{"formula": "CdInGa4", "sg": "I-4m2", "xc": "SCAN+rVV10", "remark": "doubtful: it includes the strain energy of another functional's geometry", "formation energy referenced to the Fd-3m phases of InGa2 and CdGa2 [meV per atom]": -19.86}